At the r2SCAN level, Zn substituting for Ag in RaAgSF in P4/nmm (1 in 8) shows a lattice constant a of 4.349 Å, a lattice constant c of 9.584 Å, a mean distance from the doped site to its 4 nearest neighbours of 2.441 Å and a change in volume per atom of 1.103 %.
At the r2SCAN level, Mg₅VO₆ in C2/m shows a lattice constant a of 5.176 Å, a lattice constant b of 8.968 Å, a lattice constant c of 5.174 Å, a density of 3.937 g/cm³, a mean distance to the nearest neighbour of 2.091 Å and a β of the conventional cell of 109.5 °.
According to r2SCAN, a substitutional hydrogen impurity at the oxygen site (HO) (site 3 of 3) in Ba₅Ta₄O₁₅ in P3̄m1 (site fraction 1/15) has a lattice constant a of 5.827 Å, a lattice constant c of 11.84 Å and a change in volume per atom of 0.349 %.
According to r2SCAN, a substitutional scandium impurity at the copper site (ScCu) (site 2 of 2) in Cu₃Nb₂O₈ in P1̄ (16.7% Sc doping) (remark: not the ground state) has a lattice constant a of 5.213 Å.
According to HSE06, a substitutional sulfur impurity at the oxygen site (SO) (site 5 of 6) in monoclinic SrNb₂O₆ (site fraction 1/24) has a lattice constant a of 7.739 Å, a lattice constant b of 5.682 Å, a lattice constant c of 11.21 Å, a mean distance from the doped site to its 2 nearest neighbours of 2.365 Å and a change in volume per atom of 3.585 %.
At the r2SCAN level, C substituting for As (site 6 of 6) in InAl2As3 in P1 (1 in 12) shows a lattice constant a of 4.040 Å, a lattice constant b of 6.997 Å, a lattice constant c of 10.77 Å, a mean distance from the doped site to its 4 nearest neighbours of 2.158 Å and a change in volume per atom of -4.587 %.
According to r2SCAN, a substitutional copper impurity at the zinc site (CuZn) (next to 4 Te) in HgZn₂STe₂ in P3m1 (site fraction 1/8) has a lattice constant a of 4.211 Å, a lattice constant c of 10.62 Å, a mean distance from the doped site to its 4 nearest neighbours of 2.533 Å and a change in volume per atom of -1.741 %.
According to r2SCAN, a substitutional sulfur impurity at the oxygen site (SO) in Cs₂MoOBr₅ in I4mm (site fraction 1/4) has a lattice constant a of 7.637 Å, a lattice constant c of 10.71 Å, a mean distance from the doped site to its nearest neighbour of 2.123 Å and a change in volume per atom of -0.048 %.
According to HSE06, ordered Mg₀.₄Cd₀.₆S₀.₄Se₀.₆ in Cm has a lattice constant a of 21.89 Å, a lattice constant b of 4.212 Å, a lattice constant c of 5.940 Å, a density of 4.323 g/cm³, a mean distance to the nearest neighbour of 2.538 Å and a β of the conventional cell of 105.6 °.
According to r2SCAN, Sc₃Pd₂Al₄ in P6̄ (remark: doubtful) has a lattice constant a of 7.257 Å and a lattice constant c of 3.521 Å.
According to r2SCAN, a substitutional nitrogen impurity at the oxygen site (NO) in MgLa₂NbO₆ in R3̄ (site fraction 1/18) has a lattice constant a of 5.750 Å, a lattice constant c of 13.53 Å, a mean distance from the doped site to its 2 nearest neighbours of 2.005 Å and a change in volume per atom of 1.092 %.
At the r2SCAN+D3(BJ) level, As substituting for S (site 3 of 3) in Ti2Pt2S3Se5 in Pm (1 in 6) shows a lattice constant a of 6.220 Å, a lattice constant b of 3.592 Å, a lattice constant c of 11.04 Å, a mean distance from the doped site to its 3 nearest neighbours of 2.471 Å and a change in volume per atom of -1.426 %.
According to PBEsol, a substitutional indium impurity at the aluminum site (InAl) (next to 6 Al, 3 Co, 2 Ni and 3 Rh) in RhCoNiAl₃ in P3m1 (11.1% In doping) has a lattice constant a of 4.139 Å, a lattice constant c of 5.072 Å, a mean distance from the doped site to its 14 nearest neighbours of 2.749 Å and a change in volume per atom of 3.260 %.
According to r2SCAN, Al substituting for Pt in fluorite-type PtSn2 in Fm-3m (1 in 8) has a lattice constant a of 6.518 Å, a mean distance from the doped site to its 8 nearest neighbours of 2.865 Å and a change in volume per atom of 1.516 %.
According to r2SCAN, Sc₃ZnAl₃Ge₂ in P31m has a lattice constant a of 6.802 Å and a lattice constant c of 3.943 Å.
At the PBEsol level, LiIn2Se3I in P1 shows a lattice constant a of 4.116 Å, a lattice constant b of 7.197 Å, a lattice constant c of 7.354 Å, a density of 4.840 g/cm³, a mean distance to the nearest neighbour of 2.583 Å and a mean distance from Li to its 4 nearest neighbours of 2.578 Å.